Au7AgSn2Sb2 (C2/m); BEEF-vdW; density of states within about 0.4 eV of the Fermi level 0.374 states/eV per atom
BaAg<sub>3</sub>Sb<sub>2</sub> (P-1), neutral antimony vacancy (V<sub>Sb</sub>) (5-fold site), relative to the pure elements, supercell of 24 atoms; DFT-r2SCAN; defect formation energy 1.25 eV
(11-20)-oriented RuNi<sub>2</sub>Cu surface (R3m), 6.4 Å thick layer; BLYP (remark: doubtful); work function 3.99 eV
(110)-oriented ZrCuGa surface (F-43m), 8.4 Å thick layer; DFT-HSE06 (remark: doubtful: it includes the strain energy of another functional's geometry); surface energy 2.08 J/m2
K2NiO2 (I4/mmm), (110) surface, 11.1 Å film; PBEsol+U (remark: doubtful: it includes the strain energy of another functional's geometry); surface energy 0.21 J/m2
CoNi<sub>4</sub>Si<sub>10</sub> (C2/m), antimony substitutional on silicon (Sb<sub>Si</sub>) (site 1 of 5), on 1 of 30 sublattice sites; mBEEF (remark: doubtful: it includes the strain energy of another functional's geometry); substitution energy 1.72 eV
(110)-oriented MgRh<sub>2</sub>Si surface (Fm-3m), 8.4 Å thick layer; DFT-HSE06; density of states within about 0.2 eV of the Fermi level 0.332 states/eV per atom
(11-20)-oriented KScSe<sub>2</sub> surface (R3m), 9.8 Å thick layer; DFT-HSE06; electron affinity 2.36 eV
CaY<sub>3</sub>Pt<sub>8</sub> (P3m1), nickel substitutional on platinum (Ni<sub>Pt</sub>) (site 2 of 4), on 1 of 24 sublattice sites; DFT-HSE06; substitution energy 0.94 eV
ZrSi<sub>2</sub>C<sub>3</sub> (Pmm2), neutral carbon-on-silicon antisite (C<sub>Si</sub>) (site 3 of 3), periodic cell with 24 atoms; DFT-r2SCAN; mean outward shift of the defect site's first shell of neighbours -0.250 Å; largest shift of a host atom 0.294 Å
ZrPd2Sb (P63/mmc), neutral Sb-on-Pd antisite, 32-atom cell, from the pure elements; DFT-r2SCAN; defect formation energy 2.29 eV
(110)-oriented CaRhZn surface (Pnma), 11.1 Å thick layer; DFT (LDA); density of states within about 0.2 eV of the Fermi level 0.457 states/eV per atom
Ti7PtC5 (R-3m), middle pair; DFT-HSE06; density of states within about 0.4 eV of the Fermi level 0.384 states/eV per atom
UNi<sub>2</sub>In (Fm-3m); DFT (LDA); volume 15.8 Å³/atom
double perovskite Sr<sub>2</sub>AlTaO<sub>6</sub> (Fm-3m); DD-r2SCANH; theoretical widest gap near the Fermi level 6.329 eV; theoretical gap between filled and empty levels 6.329 eV
(100)-oriented ordered In<sub>0.5</sub>Ga<sub>0.5</sub>S<sub>0.5</sub>Se<sub>0.5</sub> surface (Pmn2<sub>1</sub>), 3.9 Å thick layer; HSE06+D3(BJ); theoretical band gap 1.84 eV